Simulation summary

transition-state theory on rev-vdW-DF2//r2SCAN+rVV10 gives the reaction RuO4 → RuO4* (in which the surface's Si-N bond parts) at a full inhibitor layer of 1,2,4-triazole (bound by triazole + NH2* → C2H2N3* + NH3; 3.4 per nm²), less one molecule per cell, on amorphous Si3N4 with 4.3 NH2 and 4.3 NH per nm² (1.16 nm² cell, gas at 10 Pa) (remark: not checked against measurements; from a constrained structure, not a true saddle; its edge-sharing tetrahedra may be unusually reactive; one patch of a glass that a learned potential made; the final products' energy is unknown; the slab has a lower form; with estimated vibrations) a log10 of the net turnover frequency in s⁻¹ at 150 °C, neglecting competing reactions of -35.5, a log10 of the net turnover frequency in s⁻¹ at 250 °C, neglecting competing reactions of -28.6 and a log10 of the net turnover frequency in s⁻¹ at 350 °C, neglecting competing reactions of -23.8.